According to r²SCAN+rVV10, Nb3SeBr3Cl4 (space group P3m1) has an average electron effective mass of 3.20 m_e.
According to DFT-r2SCAN, Ca8Au2N3 (space group C2/m) has a mean Bader atomic volume of calcium of 16.0 Å3, a mean Bader atomic volume of gold of 58.8 Å3 and a mean Bader atomic volume of nitrogen of 22.6 Å3.